transition-state theory on optB88-vdW//r2SCAN+rVV10 gives the reaction [C3H7O]* + Ru(tmm)(CO)3 → [C3H7O]Ru(tmm)(CO)2* + CO (Ru(tmm)(CO)3 = tricarbonyl(trimethylenemethane)ruthenium) at a full inhibitor layer of isopropanol (bound by iPrOH → C3H7O* + ½ H2; 5.0 per nm²), less one molecule per cell, on bare TiN(100) (1.78 nm² cell, gas at 10 Pa) (remark: not checked against measurements; from a constrained structure, not a true saddle; its electronic state is in doubt; other bonds change too; with estimated vibrations) a log10(k/s⁻¹) from the adsorbed state at 250 °C of -24.5.
transition-state theory on HSE06-D3(BJ)//r2SCAN+rVV10 predicts that the reaction [C4H9S]* + MoO2Cl2 → Cl* + [C4H9S]MoO2Cl at a full inhibitor layer of butanethiol (bound by BuSH + OH* → C4H9S* + H2O; 5.7 per nm²), less one molecule per cell, on (0001) surface of wurtzite CoO bearing 5.7 bridging OH groups per square nanometre, representing cobalt native oxide (supercell area 1.40 nm², p_gas = 10 Pa) (remark: not checked against measurements; from a constrained structure, not a true saddle; its electronic state is in doubt; the top may be a constrained point on the way into the layer; with estimated vibrations) has a log10(k/s⁻¹) from the adsorbed state at 400 °C of 5.2.
transition-state theory on optB88-vdW//r2SCAN+rVV10 predicts that the reaction O-H* + Hf(NMe2)4 → O-Hf(NMe2)3* + HNMe2 (Hf(NMe2)4 = tetrakis(dimethylamido)hafnium) at a full inhibitor layer of pinacolborane (bound by HBpin + H* → BC6H12O2* + H2; 3.3 per nm²), less one molecule per cell, on amorphous HfO2 surface with an OH density of 6.7 nm⁻² (supercell area 1.19 nm², p_gas = 10 Pa) (remark: not checked against measurements; a surface atom is drawn up, over an unknown barrier; an unconfirmed saddle; one patch of a glass that a learned potential made; with estimated vibrations) has a log10(k/s⁻¹) from the adsorbed state at 250 °C of -17.0.
transition-state theory on rev-vdW-DF2//r2SCAN+rVV10 predicts that the reaction MoF6 → MoF6* (between the inhibitors) at a full inhibitor layer of butanal (bound by butanal → C4H7O* + ½ H2; 5.9 per nm²), less one molecule per cell, on clean (110) surface of molybdenum (supercell area 1.54 nm², p_gas = 10 Pa) (remark: not checked against measurements; from a constrained structure, not a true saddle; the adsorbed precursor is ionized, so this holds only at about one per cell; the top may be a constrained point on the way into the layer; with estimated vibrations) has a log10(k/s⁻¹) from the adsorbed state at 400 °C of 6.9.
transition-state theory on rev-vdW-DF2//r2SCAN+rVV10 gives the reaction MoO2Br2 → MoOBr2* + O* on bare c-TaN(100) (distorted) (supercell area 1.54 nm², p_gas = 10 Pa) (remark: this method missed its lab check on sticking probabilities; a higher saddle may lie on the way; its electronic state is in doubt; other bonds change too; the ideal slab's distortion is peculiar to this cell; the saddle may be that of another motion; with estimated vibrations) a log10(k/s⁻¹) from the adsorbed state at 250 °C of 1.6.
transition-state theory on rev-vdW-DF2//r2SCAN+rVV10 predicts that the reaction Ru(tmm)(CO)3 → Ru(tmm)(CO)2* + CO* (Ru(tmm)(CO)3 = tricarbonyl(trimethylenemethane)ruthenium) at a full inhibitor layer of hexafluoroacetylacetone (enol) (bound by Hhfac → C5HO2F6* + ½ H2; 2.7 per nm²) on clean (111) surface of copper (supercell area 1.48 nm², p_gas = 10 Pa) (remark: not checked against measurements; a higher saddle may lie on the way; from a constrained structure, not a true saddle; the inhibitors move aside, over an unknown barrier; with estimated vibrations) has a log10(k/s⁻¹) from the adsorbed state at 250 °C of -10.1 and a log10 of the forward rate per site in s⁻¹ at 250 °C, ignoring the reverse reaction of -21.6.
transition-state theory on optB88-vdW//r2SCAN+rVV10 predicts that the reaction Hf(NMe2)4 → C8H23HfN4* + H* (by C-H scission; Hf(NMe2)4 = tetrakis(dimethylamido)hafnium) at a full inhibitor layer of pyridine (bound by pyridine → C5H4N* + H*; 3.8 per nm²), less one molecule per cell, on pristine C54-TiSi2(001) (supercell area 1.57 nm², p_gas = 10 Pa) (remark: not checked against measurements; from a constrained structure, not a true saddle; its electronic state is in doubt; the slab has a lower form; with estimated vibrations) has a log10(k/s⁻¹) from the adsorbed state at 250 °C of -8.0, a log10 of the reverse rate constant in s⁻¹ at 250 °C of 3.9 and a log10 of the reaction probability at 250 °C of -16.9.
transition-state theory on HSE06-D3(BJ)//r2SCAN+rVV10 gives the reaction Ru(C5H5)(CO)2* + H2 → RuH(CO)2* + CpH on β-Si3N4(0001) with 6.0 OH and 6.0 NH per nm², carrying the product of O-H* + RuCpEt(CO)2 → O-Ru(C5H5)(CO)2* + C2H6 (supercell area 1.50 nm², p_gas = 10 Pa) (remark: not checked against measurements; a lower path may exist; the slab has a lower form; with estimated vibrations) a log10(k/s⁻¹) from the adsorbed state at 250 °C of -7.2.
transition-state theory on HSE06-D3(BJ)//r2SCAN+rVV10 predicts that the reaction Ru(tmm)(CO)3 → Ru(tmm)(CO)2* + CO (Ru(tmm)(CO)3 = tricarbonyl(trimethylenemethane)ruthenium) on hydroxylated hexagonal La2O3(0001), with 10.0 OH per nm² (1.20 nm² cell, gas at 10 Pa) (remark: r2SCAN+rVV10 missed its lab check on sticking probabilities; a lower path may exist; includes a rearrangement of the surface; other bonds change too; the slab has a lower form; the surface has many forms, and lower ones may exist; with estimated vibrations) has a log10(k/s⁻¹) from the adsorbed state at 250 °C of -3.1.
transition-state theory on rev-vdW-DF2//r2SCAN+rVV10 gives the reaction [C6H5N]H* + SiH(NMe2)3 → [C6H5N]SiH(NMe2)2* + HNMe2 (SiH(NMe2)3 = tris(dimethylamino)silane) at a full inhibitor layer of aniline (bound by aniline → C6H6N* + ½ H2; 2.7 per nm²) on bare W(110) (1.48 nm² cell, gas at 10 Pa) (remark: not checked against measurements; with estimated vibrations) a log10(k/s⁻¹) from the adsorbed state at 250 °C of -8.7.
transition-state theory on HSE06-D3(BJ)//r2SCAN+rVV10 predicts that the reaction [C2H3O2]* + MoO2Cl2 → Cl* + [C2H3O2]MoO2Cl* at a full inhibitor layer of acetic acid (bound by AcOH + OH* → C2H3O2* + H2O; 4.1 per nm²), less one molecule per cell, on amorphous MoO3 surface bearing 4.1 OH groups per square nanometer, a model of the native oxide on Mo metal (supercell area 1.46 nm², p_gas = 10 Pa) (remark: not checked against measurements; a structure isn't fully relaxed; from a constrained structure, not a true saddle; one patch of a glass that a learned potential made; the reference layer relaxed to a lower form; with estimated vibrations) has a log10(k/s⁻¹) from the adsorbed state at 400 °C of 10.3.
transition-state theory on optB88-vdW//r2SCAN+rVV10 gives the reaction Ru(chd)(CO)2* + H2 → RuH(CO)2(chd·H)* (and then RuC8H10O2 leaves to the gas) on amorphous Ta2O5 with 4.7 OH/nm² after Ru(chd)(CO)3 → Ru(chd)(CO)2* + CO (supercell area 1.27 nm², p_gas = 10 Pa) (remark: not checked against measurements; a higher saddle may lie on the way; a lower path may exist; one patch of a glass that a learned potential made; the precursor's own reaction is doubtful; the saddle may be that of another motion; the slab has a lower form) a log10(k/s⁻¹) from the adsorbed state at 250 °C of 3.6.